{"compound": "ZrO2 (polar orthorhombic, No. 29) doped with Sc on 3.12% of cation sites and F on 1.56% of anion sites", "system": "fully relaxed, single Zr31ScO63F SQS", "method": "HSE06", "remark": "not checked against measurements", "mean optical permittivity": 4.64}
{"compound": "amorphous Al2O3 surface bearing 7.2 OH groups per nm²", "system": "3-hexyne adsorbed, A = 1.11 nm² per cell", "method": "transition-state theory on ωB97M-V//r²SCAN+rVV10", "remark": "not checked against measurements; includes a surface proton's move; one patch of a glass that a learned potential made; the slab has a lower form", "Arrhenius activation energy of molecular desorption (250 °C) [eV]": 0.72, "log10 of the rate constant of molecular desorption in s⁻¹ (150 °C)": 8.2, "log10 of the rate constant of molecular desorption in s⁻¹ (250 °C)": 9.9, "log10 of the rate constant of molecular desorption in s⁻¹ (350 °C)": 11.0, "log10 of the rate constant of molecular desorption in s⁻¹ (450 °C)": 11.8}
{"compound": "CH2CH(CH2)O on the (111) surface of molybdenum", "method": "rev-vdW-DF2", "shortest bond from adsorbate C to surface Mo [Å]": 2.17, "shortest bond from adsorbate O to surface Mo [Å]": 1.90, "longest C-H bond length within the adsorbate [Å]": 1.12, "C-C bond length within the adsorbate [Å]": 1.53, "C-O bond length within the adsorbate [Å]": 1.43}
{"compound": "amorphous In-Ga-Zn-O (In:Ga:Zn = 3:1:2)", "system": "In atom (bonded to 5 O; 3.58 Å from the defect) at an O vacancy (charge +2; the missing O was bonded to 2 In and 2 Zn; nearest metals Zn at 1.9 Å, In at 2.2 Å, In at 2.3 Å, Zn at 2.5 Å and In at 3.6 Å)", "method": "r²SCAN", "remark": "such values missed their lab check, which had only other elements; a learned potential made the glass", "quadrupole coupling C_Q of ¹¹⁵In [MHz]": 261, "field-gradient asymmetry η": 0.38}
{"compound": "decomposition of adsorbed Ru(CO)3 to adsorbed Ru(CO)2 and adsorbed CO on the Ru(10-11) surface", "method": "harmonic transition-state theory on r²SCAN+rVV10//rev-vdW-DF2", "remark": "the same calculation in rev-vdW-DF2 missed its lab check on barriers; a ligand is bound by another atom than usual; the barrier may be too low, as DFT didn't follow the whole path; an earlier saddle may be higher", "log10 of the forward rate constant in s⁻¹ (200 °C)": 13.0, "log10 of the forward rate constant in s⁻¹ (300 °C)": 13.1, "log10 of the forward rate constant in s⁻¹ (400 °C)": 13.1}
{"compound": "gaseous CoOF2", "system": "name: difluorooxocobalt", "method": "ωB97M-V//ωB97X-D3(BJ)", "remark": "not checked against measurements; spin-contaminated", "anion vertical detachment energy [eV]": 4.75}
{"compound": "Si-substituted wurtzite Al0.75Sc0.25N (cation-site fraction 6.25%) with compensating cation vacancies (cation-site fraction 2.08%)", "system": "(0001) layer biaxially strained by -2%, one Al32Sc12Si3N48 quasirandom cell, no configurational averaging", "method": "PBEsol", "remark": "not checked against measurements", "static permittivity perpendicular to c (at fixed strain)": 9.64, "static permittivity along c (at fixed strain)": 12.24}
{"compound": "bare Rh(111)", "system": "C atom (in CH3; bonded to 3 H, and to 3 Rh of the surface) of reacted ZnMe2 (split into CH3Zn (on Rh) and CH3 (on Rh)), coverage 1.01 per nm²", "method": "r²SCAN ΔSCF on r²SCAN+rVV10 geometries", "remark": "its lab check passed, but had no case like this; other products may be lower", "core-level C 1s binding energy (from the Fermi level, calibrated to one measured line) [eV]": 284.01}
{"compound": "oxygen-deficient m-HfO2, S.G. P21/c, 1.56% of the oxygen sublattice vacant without charge compensation", "system": "coherent with the polar phase's (111) plane at -2% biaxial strain, in its own energetically preferred orientation, Hf32O63 simulation cell", "method": "r²SCAN+rVV10", "remark": "not checked against measurements; the monoclinic phase is strongly distorted", "mean static permittivity (at fixed strain)": 19.9, "static permittivity normal to the film (at fixed strain, with its long axis at about 55° to the film's normal, its twofold axis at about 55° to the film's normal and the normal within its acute angle)": 19.0, "mean optical permittivity": 4.71, "lowest principal static permittivity (at fixed strain)": 14.6, "middle principal static permittivity (at fixed strain)": 19.4, "highest principal static permittivity (at fixed strain)": 25.7}
{"compound": "β-Si3N4(0001) (F: 6.0 nm⁻², NH: 6.0 nm⁻²)", "system": "etch step (*N)2(*NH)SiF + HCl(g) → (*N)2SiClF···*NH2 (HCl adding across the Si-N back bond (to *NH)), simulation cell of 1.50 nm²", "method": "transition-state theory on r²SCAN+rVV10", "remark": "this method missed its lab check on barriers", "log10 of the rate of crossing the barrier in s⁻¹ (from the gas at 1 Torr, per free site, 25 °C)": -16.5, "log10 of the rate of crossing the barrier in s⁻¹ (from the gas at 1 Torr, per free site, 250 °C)": -8.5, "log10 of the rate of crossing the barrier in s⁻¹ (from the gas at 1 Torr, per free site, 600 °C)": -4.3, "log10 of the rate constant of crossing the barrier in s⁻¹ (from the adsorbed state, 25 °C)": -11.4, "log10 of the rate constant of crossing the barrier in s⁻¹ (from the adsorbed state, 250 °C)": -1.9, "log10 of the rate constant of crossing the barrier in s⁻¹ (from the adsorbed state, 600 °C)": 3.1}
{"compound": "CH3-functionalized a-SiO2 with 4.1 Si-CH3 sites per nm²", "system": "C atom (in C2H5; bonded to 3 H and C) of reacted AlEt3 (split into C4H10Al (on O) and C2H5 (on Si)), coverage = 0.69/nm2", "method": "PBEsol ΔSCF on r²SCAN+rVV10 geometries", "remark": "not checked against measurements; one small patch, and a learned potential made the glass; other products may be lower", "core-level C 1s binding-energy shift (relative to C bonded to 3 H and C in gaseous AlEt3) [eV]": -0.38}
{"compound": "elementary step SiF3I* → SiF2I* + F* on the Ru/Si-terminated (110) surface of RuSi in the CsCl structure type", "method": "optB88-vdW//rev-vdW-DF2", "remark": "not checked against measurements", "reaction energy (each species adsorbed separately) [eV]": -0.85}
{"compound": "bare Si(001) slab with the (2×1) reconstruction", "system": "band of the symmetric Si-H stretch of SiH2 bonded to Si (one mode per cell) at the reacting site after the step Si2H6(g) → Si2H5* + H* (at the two atoms of one dimer (bare Si and bare Si)), in-plane cell area of 2.4 nm²", "method": "rev-vdW-DF2", "remark": "not checked against measurements; the product may have lower forms", "infrared intensity (per cell, field normal to the surface) [km/mol]": 4.2}
{"compound": "a-InGaO (In:Ga = 1:5)", "system": "metal with a share of the trapped electrons at an O vacancy (charge 0)", "method": "LAK ΔSCF on r²SCAN geometries", "remark": "not checked against measurements; a learned potential made the glass; some sites include a lasting rearrangement of the glass", "core-level Ga 2p binding-energy shift (relative to its element's mean in the defect-free film, mean over 12 sites where that is Ga) [eV]": -0.39, "core-level Ga 2p binding-energy shift (relative to its element's mean in the defect-free film, lowest of 12 sites where that is Ga) [eV]": -0.65, "core-level Ga 2p binding-energy shift (relative to its element's mean in the defect-free film, highest of 12 sites where that is Ga) [eV]": 0.01, "scatter (1σ) of the core-level Ga 2p binding-energy shift (over 12 sites where that is Ga) [eV]": 0.23, "core-level Ga 2p binding-energy shift (relative to its element's mean in the defect-free film, mean over the 8 sites where it's bonded to 3 O) [eV]": -0.38, "core-level Ga 2p binding-energy shift (relative to its element's mean in the defect-free film, mean over the 4 sites where it's bonded to 4 O) [eV]": -0.41}
{"compound": "a-InZnO (In:Zn = 5:1)", "system": "O atom (bonded to 3 In and 1 Zn; 2.83 Å from the defect) at an O vacancy (charge +2; the missing O was bonded to 4 In; nearest metals In at 2.3 Å, In at 2.5 Å, In at 2.6 Å, In at 2.7 Å and Zn at 3.2 Å)", "method": "r²SCAN", "remark": "not checked against measurements; a learned potential made the glass; without the cell's charged background, about 0.2 eV higher per unit of positive charge; with the core hole its sign may differ", "initial-state O 1s binding-energy shift (relative to its element's mean in the defect-free film) [eV]": 0.41, "initial-state O 1s binding-energy shift (relative to the same atom without the defect) [eV]": 0.07}
{"compound": "an isolated pair of neutral Ni and Xe atoms", "system": "lowest electronic state found", "method": "scalar-relativistic r²SCAN", "highest occupied orbital energy (0.3 Å apart) [eV]": -3.38, "highest occupied orbital energy (0.35 Å apart) [eV]": -4.58, "highest occupied orbital energy (0.4 Å apart) [eV]": -5.56, "highest occupied orbital energy (0.45 Å apart) [eV]": -2.23, "highest occupied orbital energy (0.5 Å apart) [eV]": -3.15, "highest occupied orbital energy (0.6 Å apart) [eV]": -2.02}
{"compound": "NO/IrAl(110), Al/Ir-terminated surface", "system": "in-plane cell area 1.02 nm²", "method": "r²SCAN+rVV10//rev-vdW-DF2", "remark": "not checked against measurements; lies above a mixture of thinner and denser layers in rev-vdW-DF2; may be too high, as it was run without spin", "mean adsorption energy per adsorbate (negative if bound) (8.8 per nm²) [eV]": -1.62}
{"compound": "amorphous InGaZnO4 surface bearing 6.9 OH groups per nm²", "system": "reaction O-[C3H9Si]* + Ru(EtCp)2 → O-Ru(EtCp)* + [C3H9Si]EtCp (Ru(EtCp)2 = bis(ethylcyclopentadienyl)ruthenium) at a full inhibitor layer of (dimethylamino)trimethylsilane (bound by SiMe3(NMe2) + H* → SiC3H9* + C2H7N; 3.4 per nm²), A = 1.16 nm² per cell", "method": "optB88-vdW//r²SCAN+rVV10", "remark": "not checked against measurements; crowded by its periodic images; from a constrained structure, not a true saddle; one patch of a glass that a learned potential made; the slab has a lower form", "activation barrier (from the adsorbed state) [eV]": 6.15}
{"compound": "A15 Nb3Al", "space_group": "Pm-3n", "system": "r2SCAN structure", "method": "HSE06", "remark": "the lattice has imaginary phonons at 295 K in one or more functionals", "mean Fermi velocity [×10⁵ m/s]": 3.43}
{"compound": "W(110) (clean surface)", "system": "(dimethylamino)trimethylsilane adsorbed, 1.13 nm² supercell, gas pressure 10 Pa", "method": "transition-state theory on r²SCAN+rVV10", "log10 of the equilibrium fractional coverage by the intact molecule, ignoring reactions (250 °C)": -1.9}
{"compound": "the aqueous oxidation of the Si-Ge bond of Si(GeH3)(OH)2-GeH3 (a cluster model of SiGe) by peracetic acid", "system": "3 further explicit waters, etchant at 1 mol/L, multistep oxidation", "method": "LC-ωPBE-D3(BJ)/SMD//B3LYP-D4", "remark": "this method missed its lab check; ωB97M-V's barriers for Ge and SiGe are far above those from measured etch rates", "Gibbs energy barrier at 25 °C (largest rise from the reactants or any minimum reached first) [kJ/mol]": 85.7, "log10 of the Eyring rate per bond in s⁻¹ (25 °C, 1 mol/L of etchant)": -2.2}
{"compound": "zircon-type hafnium(IV) silicate", "system": "oxygen–hafnium divacancy, charge -3, spin 1/2, about Cs symmetry, nucleus: Si with 3 O at 1.63 Å, with the most spin", "method": "PBEsol on HSE06 geometries", "remark": "the isotropic part lacks core polarization", "isotropic ²⁹Si hyperfine coupling a [MHz]": -795, "axial ²⁹Si hyperfine coupling b (A∥ = a + 2b) [MHz]": -48.5}
{"compound": "gaseous HCO⁺", "system": "singlet, cation of: formyl radical", "method": "ωB97X-D3(BJ)", "harmonic wavenumber (mode 1 of 4 in ascending order) [cm-1]": 880, "harmonic wavenumber (mode 2 of 4 in ascending order) [cm-1]": 880, "harmonic wavenumber (mode 3 of 4 in ascending order) [cm-1]": 2294, "harmonic wavenumber (mode 4 of 4 in ascending order) [cm-1]": 3230}
{"compound": "O3 adsorbed on TiN(111), with a full layer of O in the places of the next N, and H on one O in three", "system": "coverage 1.08 per nm², intact", "method": "r²SCAN+rVV10", "remark": "an idealized termination; at best metastable, as a reacted form is lower in r2SCAN+rVV10; a bond of the surface opens", "shortest bond from adsorbate O to surface Ti [Å]": 1.91, "shortest hydrogen bond (O-H···O, from the surface's H to the acceptor) [Å]": 2.25, "largest change in O-O bond length on adsorption [Å]": 0.208}
{"compound": "Y,Mo-codoped polar orthorhombic ZrO2 (Pca2₁) with 12.5% Y and 6.25% Mo on the cation sites", "system": "at zero stress, single quasirandom Zr26Y4Mo2O64 supercell without domain walls, tensor axes: 1 long axis, 3 along P (P = 0 in fluorite)", "method": "r²SCAN+rVV10", "remark": "not checked against measurements", "piezoelectric constant d33,f of a clamped film (along c) [pm/V]": -5.86}
{"compound": "gaseous As(CF3)3", "system": "name: tris(trifluoromethyl)arsine", "method": "PBE0-D3(BJ)//ωB97X-D3(BJ)", "remark": "not checked against measurements", "adiabatic electron affinity [eV]": 0.86, "anion vertical detachment energy [eV]": 2.90}
{"compound": "gaseous PHBr2⁺", "system": "doublet, cation of: dibromophosphine", "method": "ωB97X-D3(BJ)", "P-H distance [Å]": 1.409, "P-Br distance (center to ligand) [Å]": 2.099, "Br-P-Br angle [degrees]": 115, "Br-P-H angle [degrees]": 109}
{"compound": "the gas-phase dissociative electron attachment e⁻ + GeEt4 → GeEt3 + C2H5⁻", "method": "B2GP-PLYP-D3(BJ)//ωB97X-D3(BJ)", "remark": "not checked against measurements", "thermochemical threshold energy at 0 K [eV]": 3.59}
{"compound": "dimolybdenum nitride (Mo2N)", "space_group": "#141", "system": "vacancy-mediated migration of Cu, on the Mo sublattice, in a pair with one Mo vacancy", "method": "r²SCAN", "Bader charge of Cu (at the transition state) [e]": 0.17, "magnetic moment of Cu (at the transition state) [μB]": 0.03, "relaxation volume (at the transition state) [Å³]": 0.0, "shortest Cu-N distance (at the transition state) [Å]": 2.09, "shortest Cu-Mo distance (at the transition state) [Å]": 2.59}
{"compound": "cubic yttrium(III) oxide", "space_group": "#206", "system": "vacancy on the Y sublattice, defect charge +2, S = 3/2, Y position (6 × O, d_avg = 2.28 Å), ~C2 point symmetry", "method": "PBEsol on HSE06 geometries", "remark": "the state is in doubt; the ground state is unsure", "net spin on all the O atoms [electrons]": 3.04, "net spin on all the Y atoms [electrons]": -0.04}
{"compound": "F_Ni in NiSi(111) (Ni/Si-terminated, site depth 0.5 Å)", "system": "b < a < c setting, F relaxes off-site", "method": "rev-vdW-DF2", "remark": "a host atom moved far off its site; metastable, as the impurity lies lower away from the site", "height of F above the clean surface's top atoms [Å]": 0.46, "displacement of F from the lattice site [Å]": 1.74, "distance from F to the nearest Si [Å]": 1.64, "Bader charge of F [e]": -0.87, "largest displacement of a host atom [Å]": 1.25}
{"compound": "hydroxylated wurtzite ZnO(0001) with 5.6 bridging OH per nm², after adsorbing 1.8 HCl per nm²", "system": "surface area of 1.08 nm² per cell", "method": "r²SCAN+rVV10", "remark": "a rebuilt layer, which a real surface needn't reach; the polar slab has an unscreened field", "shift of the vacuum level from the unmodified surface (against the potential deep in the slab) [eV]": 1.45}